antifluorite Mg2Ge in #225 (at 1 GPa) was studied in HSE06@PBE, where its calculated band-gap energy equals 0.53 eV. In experiments on Mg2Ge (antifluorite, Fm-3m) at ambient pressure, the band gap is 0.54 eV (298 K, indirect).

CsTlSnF6 in P3m1 was studied in DFT (PBEsol), where its ΔE_f equals -2.52 eV atom⁻¹.